Computed values

r2SCAN run on coincidence interface of W(110) with Al-terminated α-Al2O3(0001), lattices matched 11:4 by surface cells, in-plane rotation 7.1°, Al2O3 lattice strained to fit by 3% and -3.4% (remark: an idealized interface; the partner is strained, as a thick film wouldn't be) finished: shortest W-Al distance across the interface = 2.77 Å, shortest W-O distance across the interface = 2.07 Å